Calculated properties

Calculations on tetragonal barium titanium oxide (+1.6% [001] uniaxial strain, lateral dimensions fixed) with DFT (PBE) yield a wavenumber of the lowest-lying optical phonon at the Brillouin zone centre (negative if imaginary) of -127.4 cm-1, an average ε∞ of 5.716, a n∞ (orientational average) of 2.391 and a linear birefringence (e-ray index minus o-ray index) of -0.236. As measured, unstrained BaTiO3 (P4mm) has an electronic permittivity of 5.8 (from n squared) and a refractive index of 2.4 (average). As measured, unstrained BaTiO3 (tetragonal, P4mm) has a size of the birefringence of 0.072 (single crystal, at 546.1 nm).
With rev-vdW-DF2, we obtain for LiSbO2 [P4mm] (uniaxial [110] strain of -1.6%) a wavenumber of the lowest-lying optical phonon at the Brillouin zone centre (negative if imaginary) of 251.0 cm-1.
With PET-MAD-S 1.6 (machine-learned potential), we obtain for CuAlGaSe4 [I-4] a wavenumber of the lowest-lying optical phonon at the Brillouin zone centre (negative if imaginary) of 79.46 cm-1.
Calculations on MgSnN2 [P3m1] with PET-OMat-S (machine-learned potential) yield a wavenumber of the lowest-lying optical phonon at the Brillouin zone centre (negative if imaginary) of 129.1 cm-1.
With DFT-LDA, we obtain for TlNaI2 [P4/mmm] (on the lattice of TlInI2) a wavenumber of the lowest-lying optical phonon at the Brillouin zone centre (negative if imaginary) of 20.93 cm-1.
With PET-OMAD-S (machine-learned potential), we obtain for SiHfSe4 [Cmmm] a wavenumber of the lowest-lying optical phonon at the Brillouin zone centre (negative if imaginary) of -56.46 cm-1.
With MACE-MPA-0 (machine-learned potential), we obtain for the calcium titanium ruthenium oxide Ca2TiRuO6 [P4/mmm] a wavenumber of the lowest-lying optical phonon at the Brillouin zone centre (negative if imaginary) of -94.10 cm-1.
With DFT (PBEsol), we obtain for LiInO2 [I41/amd] (at 10 GPa) a wavenumber of the lowest-lying optical phonon at the Brillouin zone centre (negative if imaginary) of 145.5 cm-1, an average ε∞ of 4.363, a n∞ (orientational average) of 2.089 and a linear birefringence (e-ray index minus o-ray index) of -0.038.
Calculations on the indium gallium arsenide In2GaAs3 [P3m1] (lattice fixed to that of In2GaP3) with PET-OMat-S (machine-learned potential) yield a wavenumber of the lowest-lying optical phonon at the Brillouin zone centre (negative if imaginary) of 25.52 cm-1.
Calculations on MoReC2S2 [P2/m] with SevenNet-l3i5 (machine-learned potential) yield a wavenumber of the lowest-lying optical phonon at the Brillouin zone centre (negative if imaginary) of -174.3 cm-1.
Calculations on NbMoSe3S [P3m1] with rev-vdW-DF2 yield a wavenumber of the lowest-lying optical phonon at the Brillouin zone centre (negative if imaginary) of 22.98 cm-1.
With DFT (PBE), we obtain for cubic cesium tin tribromide (uniaxial [110] strain of -1%) a wavenumber of the lowest-lying optical phonon at the Brillouin zone centre (negative if imaginary) of -34.47 cm-1.